Calculated properties

Hf3Ti2W3C4 (space group No. 156), neutral Ti on the Hf site (site 3 of 3), 48-atom supercell, elemental reference states by HSE06 (remark: doubtful: it includes the strain energy of another functional's geometry) -> defect formation enthalpy ΔHf -0.38 eV
Cu2GeTe3 (space group No. 9), neutral H interstitial, 36-atom supercell, elemental reference states by PET-OMat-S (machine-learned potential) -> defect formation enthalpy ΔHf 1.08 eV
ScHf6N8 (space group No. 225), neutral vacant Hf site, 30-atom supercell, elemental reference states by PBEsol -> defect formation enthalpy ΔHf 5.89 eV
Sr2ZrTiO6 (space group C2/m), neutral Ti-on-Sr antisite, 30-atom cell, from the pure elements by r2SCAN -> defect formation enthalpy ΔHf 3.51 eV
CoIn8 (space group P31m), neutral In vacancy (next to 2 Co and 8 In), 27-atom cell, In-rich by r²SCAN+rVV10 -> defect formation enthalpy ΔHf 1.00 eV
Sc7GaN8 (space group No. 12), neutral vacant Sc site (site 2 of 4), 32-atom supercell, elemental reference states by PET-OMat-S (machine-learned potential) -> defect formation enthalpy ΔHf 9.01 eV
Hg2Zn3S4Se (space group No. 119), neutral Zn self-interstitial, 30-atom supercell, elemental reference states by SOGGA11 (remark: doubtful: it includes the strain energy of another functional's geometry) -> defect formation enthalpy ΔHf 1.95 eV
TiWMo2Si8 (space group No. 123), neutral vacant W site, 48-atom supercell, elemental reference states by TM (remark: doubtful: it includes the strain energy of another functional's geometry) -> defect formation enthalpy ΔHf 4.36 eV
ZrIrRhIn (space group I-4m2), neutral Rh-on-Zr antisite, 32-atom cell, from the pure elements by HSE06 (remark: doubtful: it includes the strain energy of another functional's geometry) -> defect formation enthalpy ΔHf 2.89 eV
PdAg3 (space group No. 194), neutral Ag on the Pd site, 24-atom cell, Pd-rich growth conditions by r2SCAN -> defect formation enthalpy ΔHf 0.29 eV
CaScSb (space group No. 139), neutral vacant Sc site, 30-atom supercell, elemental reference states by optB86b-vdW (remark: doubtful: it includes the strain energy of another functional's geometry) -> defect formation enthalpy ΔHf 0.71 eV
HfPt7 (space group C2/m), neutral Hf-on-Pt antisite (next to 12 Pt), 32-atom cell, Pt-rich by PBEsol (remark: doubtful) -> defect formation enthalpy ΔHf 0.90 eV
Zr6AgIn (space group No. 200), neutral vacant Ag site, 32-atom supercell, elemental reference states by LDA (remark: doubtful: it includes the strain energy of another functional's geometry) -> defect formation enthalpy ΔHf 3.31 eV
InAl8 (space group I4/mmm), neutral Al vacancy (next to 11 Al and 1 In), 27-atom cell, Al-rich by HSE06 (remark: doubtful: it includes the strain energy of another functional's geometry) -> defect formation enthalpy ΔHf 0.33 eV
La2Ag3GaAl4 (space group No. 115), neutral vacant Al site (site 3 of 3), 30-atom supercell, elemental reference states by HSE06 (remark: doubtful: it includes the strain energy of another functional's geometry) -> defect formation enthalpy ΔHf 1.57 eV
In5Al3Sb8 (space group Pm), neutral In vacancy (site 4 of 5), 32-atom cell, from the pure elements by optB88-vdW (remark: doubtful: it includes the strain energy of another functional's geometry) -> defect formation enthalpy ΔHf 1.76 eV
W3Mo (space group No. 139), neutral vacant W site (site 3 of 3), 32-atom cell, W-rich growth conditions by PBEsol -> defect formation enthalpy ΔHf 3.59 eV
Pb4Cd3SnSe8 (space group No. 6), neutral Li interstitial, 32-atom supercell, elemental reference states by HSE06 (remark: doubtful: it includes the strain energy of another functional's geometry) -> defect formation enthalpy ΔHf -0.29 eV
Ir5AuZn6 (space group Immm), neutral Ir vacancy (site 1 of 3), 24-atom cell, from the pure elements by HSE06 (remark: doubtful: it includes the strain energy of another functional's geometry) -> defect formation enthalpy ΔHf 0.39 eV
RhZn7 (space group No. 225), neutral vacant Zn site (next to 2 Rh and 10 Zn), 32-atom cell, Rh-rich growth conditions by HSE06 (remark: doubtful: it includes the strain energy of another functional's geometry) -> defect formation enthalpy ΔHf 0.47 eV
Sr2ZnAsBi (space group No. 11), neutral Zn on the Sr site (3-fold site), 30-atom supercell, elemental reference states by PBEsol (remark: doubtful: it relaxed to a cell whose proportions differ from the given one's by over 8%) -> defect formation enthalpy ΔHf 2.44 eV
GaAlBP3 (space group No. 156), neutral B on the Ga site, 54-atom supercell, elemental reference states by PBEsol -> defect formation enthalpy ΔHf 0.21 eV
Au3Ag2In3 (space group No. 12), neutral Ag self-interstitial, 24-atom supercell, elemental reference states by r²SCAN+SOC (remark: doubtful: it includes the strain energy of another functional's geometry) -> defect formation enthalpy ΔHf 0.73 eV
Zn4SSe3 (space group No. 8), neutral S on the Se site (site 2 of 3), 32-atom supercell, elemental reference states by r²SCAN+rVV10 -> defect formation enthalpy ΔHf -0.38 eV